Simulation summary

Within r2SCAN+rVV10, a Cl atom (bonded to Hf of the surface) of reacted SiMe3Cl (split into C3H9Si (on O) and Cl (on Hf)) on bare amorphous HfO2 substrate (coverage 0.84 per nm²) (remark: one small patch, and a learned potential made the glass; other products may be lower) is found to have an adsorbate–surface Cl–Hf bond length of 2.39 Å and a z coordinate relative to the highest non-hydrogen atom of the slab without adsorbate of 0.5 Å.
A Cl atom (bonded to Hf) of intact adsorbed HfCl4 on hydroxylated wurtzite ZnO(0001) surface with 5.6 OH per nm² in bridge sites (coverage 0.92 per nm²) was studied in r2SCAN+rVV10 (remark: the slab has an unscreened polarization field; a bond of the surface opens), where its r(Cl-Hf) equals 2.33 Å and its z coordinate relative to the highest non-hydrogen atom of the slab without adsorbate equals 3.9 Å.